DFT results

Within r2SCAN+U shifted to the HSE06 gap, VNb6Tl2Cl18 (R-3) is found to have a refractive index at long wavelengths of 2.66, an electronic permittivity of 7.06, a refractive index at 589 nm of 2.13, a birefringence at long wavelengths of 0.040, a birefringence at 589 nm of 0.075 and an onset of direct absorption at 1 per μm of 1.37 eV.

BiSF (P63/mmc) was studied in r2SCAN shifted to the HSE06 gap, where its refractive index at long wavelengths equals 2.84, its electronic permittivity equals 8.05, its refractive index at 589 nm equals 3.20, its birefringence at long wavelengths equals 0.408, its birefringence at 589 nm equals 0.583 and its onset of direct absorption at 1 per μm equals 2.86 eV.

Within r2SCAN+U shifted to the HSE06 gap, SrMnSe2O8 (R-3) is found to have a refractive index at long wavelengths of 1.79, an electronic permittivity of 3.22, a refractive index at 589 nm of 1.82, a birefringence at long wavelengths of 0.038, a birefringence at 589 nm of 0.041 and a Abbe number of 45.

TaTiAlO6 (P-31c) was studied in r2SCAN shifted to the HSE06 gap, where its refractive index at long wavelengths equals 2.22, its electronic permittivity equals 4.94, its refractive index at 589 nm equals 2.30, its birefringence at long wavelengths equals 0.001, its birefringence at 589 nm equals 0.013 and its Abbe number equals 23.